First-principles data

compound & space group & functional & atomic volume [Å3/atom] \\
\hline
Ni2CoCr & P4/mmm, No. 123 & PET-OMat-S (machine-learned potential) & 10.9 \\